DFT results

Calculations on Hf2PbC (P63/mmc) with r2SCAN meta-GGA (remark: not checked against measurements) yield a product of bulk resistivity and electron mean free path for current along a, with constant mean free path of 9.97 ×10⁻¹⁶ Ω m², a c-axis ρ₀λ figure of merit in the constant-mean-free-path approximation of 38.2 ×10⁻¹⁶ Ω m² and a product of bulk resistivity and electron mean free path, averaged over current directions, with constant mean free path of 13.2 ×10⁻¹⁶ Ω m².